Calculated properties

C10H8Cl4CuN2 (No. 2) / r²SCAN+rVV10 / net magnetic moment μ 0.0 μB per atom
LaY2Bi2 (No. 127) / r²SCAN+rVV10 / net magnetic moment μ 0.0 μB per atom